DFT results

crystal	space group	system	theory	remark	result
AlN(0001), with NH2 on three in four of the top Al atoms and NH3 on the rest	-	surface Al atom (bonded to 4 N; 1.8 Å below the surface's top heavy atom; one of 12 alike)	r2SCAN+rVV10	the slab has an unscreened polarization field	min. Al-N bond distance 1.85 Å; maximum Al–N bond length 1.90 Å
gaseous SiCl3(OtBu)	-	name: (tert-butoxy)trichlorosilane	ωB97M-V//ωB97X-D3(BJ)	-	cation energy change on optimisation from the neutral molecule's geometry -0.77 eV
gas-phase reaction AlMe2(OiPr) + NH3 → AlMe(NH2)(OiPr) + CH4	-	-	r2SCAN-D4//PBE0-D3(BJ)	not checked against measurements; the barrier from the reactants' complex may be much higher	apparent enthalpy barrier of the single step at 298 K, relative to infinitely separated reactants 5.9 kJ/mol
an O vacancy near the interface of SiO2 on Si(001) (model 2)	-	1.4 Å into the Si from interface 1, total charge +1, reaction: Si-H-Si → Si-Si + H on a nearby anion	DFT (r2SCAN)	one path at one site in one model; only H's modes are counted; not checked against measurements	zero-point energy of the transition state minus that of the reactant state, with hydrogen -0.059 eV; ΔZPE of the forward barrier for D -0.042 eV; ZPVE correction to the reverse reaction barrier with H -0.191 eV; zero-point vibrational energy correction to the reverse activation barrier, deuterium isotope -0.135 eV; zero-point energy contribution to ΔE of reaction, with hydrogen 0.132 eV; zero-point vibrational energy (ZPVE) correction to the energy of reaction, deuterium case 0.093 eV
zinc-blende SiGe	-	interstitial C, an ordered alloy, charge +1, spin 1/2, about C2v symmetry, nucleus: Si with 4 Ge at 2.39 to 2.40 Å, 9.17 Å from the atom with the most spin, mean of 4 alike	r2SCAN on HSE06 geometries	sensitive to the k-mesh; the isotropic part lacks core polarization	²⁹Si a_iso -4.81 MHz; anisotropic HF interaction constant b for ²⁹Si (defined by A∥ = a + 2b) -0.39 MHz
ZrO2, tetragonal, S.G. P42/nmc, 3.12% of cation sites occupied by Sn	-	no applied stress, one SQS realization with cell contents Zr31SnO64	r2SCAN+rVV10	this method missed its lab check	average clamped static dielectric constant 50.8; smallest principal value of εr^S (static) 19.2; ε2^S (static, ε1^S ≤ ε2^S ≤ ε3^S, principal values) 64.0; largest principal low-frequency dielectric constant, clamped (fixed strain) 69.1
C	P63/mmc	graphite-type structure, uniaxial tension along [10-10], all other stress components relaxed	r2SCAN+rVV10	-	lowest phonon frequency at 15% tensile strain (small-supercell wavevectors, translational modes excluded, negative if imaginary) 1.17 THz
Ni3In2S2	R-3m	r²SCAN geometry	PBEsol + Boltzmann transport with a constant mean free path	the same calculation in r2SCAN missed its lab check; so anisotropic that a polycrystal's value can lie far from the mean	ordinary low-field Hall coefficient RH for B ∥ a at 295 K (negative for electrons) -1.34 ×10⁻¹⁰ m³/C; 295 K low-field ordinary Hall coefficient (B along c, electrons negative, holes positive) 3.78 ×10⁻¹⁰ m³/C; low-field ordinary Hall constant at 295 K, averaged over field directions (positive if hole-like) 0.364 ×10⁻¹⁰ m³/C
gaseous Cu(nacnac)(NH3)	-	name: ammine(N,N'-dimethyl-2,4-pentanediiminato)copper	binary-encounter-Bethe (BEB) theory on Hartree-Fock orbitals with an ωB97M-V threshold	not checked against measurements; Hartree-Fock's electronic state may differ from DFT's	maximum total ionisation cross section by electron impact 27.6 Å²; electron energy at the ionization cross section maximum 83 eV
amorphous InGaZnO4 (cooled at 270 K/ps)	-	Zn atom (bonded to 4 O; 3.78 Å from the defect) at an O vacancy holding one H (charge -1; as H on metal; the missing O was bonded to 2 In and 1 Ga; nearest metals Ga at 1.6 Å, In at 2.1 Å, In at 2.7 Å, Ga at 3.5 Å and Ga at 3.6 Å)	LAK on r2SCAN geometries	such values missed their lab check; a learned potential made the glass; it may ionize in a larger cell; metals trap two of the electrons, and in HSE06 such forms are almost never as stable as charge +1	electric quadrupole interaction constant C_Q(⁶⁷Zn) -21.4 MHz
amorphous SiO2 with 4.1 OH per nm²	-	band of the bend of OH bonded to Si (the highest in wavenumber of 4 such; one mode per cell) at the reacting site before the step O-H* + SiMe2(NMe2)2 → O-SiMe(NMe2)2* + CH4, 1.5 nm² cell	r2SCAN+rVV10	such values missed their lab check in r2SCAN+rVV10; one small patch, and a learned potential made the glass	harmonic frequency ω 1142 cm⁻¹; ν̃_harm with H replaced by ²H 856 cm⁻¹
CoSi2	Fm-3m	Na on the Si site, element-rich limits at μi = μi(pure element) or where a vacancy formation energy reaches zero, other compounds neglected	DFT (r2SCAN)	not checked against measurements	solution energy of Na under Co-rich conditions, relative to bulk Na 2.89 eV; solution energy of Na under Si-rich conditions, relative to bulk Na 3.51 eV